Computed values

Crystal  Symmetry  Case  Method  Remark  Result
In2Al5P3As4  R3m  at 1 GPa  r2SCAN  -  direction-averaged hole mass mh (harmonic mean) 0.289 m_0
hexagonal triberyllium dinitride  -  +3% biaxial strain in the (0001) plane  optB88-vdW  -  direction-averaged hole mass mh (harmonic mean) 0.806 m_0; strain energy Es 20.10 meV/atom; mean in-plane normal stress in the tension-positive convention 14.88 GPa
ScBiS3  P-1  -  PBEsol  -  direction-averaged hole mass mh (harmonic mean) 0.436 m_0
Sr2BiSbO4BrCl  Pm  at 4 GPa  PBEsol  -  direction-averaged hole mass mh (harmonic mean) 1.238 m_0
cinnabar (mercury(II) sulfide)  P3_221  -  r2SCAN+D3(BJ)  -  direction-averaged hole mass mh (harmonic mean) 1.183 m_0
Li14P2N6O3  P-3  -2.4% biaxial strain in the (0001) plane  r2SCAN  doubtful  direction-averaged hole mass mh (harmonic mean) 2.212 m_0
Ge3Cl8  F-43c  -  PBEsol+D3(BJ)  doubtful  direction-averaged hole mass mh (harmonic mean) 4.994 m_0
C4H5NO3  P212121  -  LDA  doubtful  direction-averaged hole mass mh (harmonic mean) 9.134 m_0
SiH3F  P21/c  -  r2SCAN+D3(BJ)  doubtful  direction-averaged hole mass mh (harmonic mean) 2.340 m_0
carbon bisulfide (CS2)  Cmce  at 2 GPa  HSE06+D3  doubtful  direction-averaged hole mass mh (harmonic mean) 0.941 m_0
Cs4Ca2Cl4IBr3  Amm2  +0.5% uniaxial strain along [010]  PBEsol  doubtful  direction-averaged hole mass mh (harmonic mean) 1.571 m_0
RbLiCdSe2  I-4m2  -  vdW-DF3-opt2  -  direction-averaged hole mass mh (harmonic mean) 0.435 m_0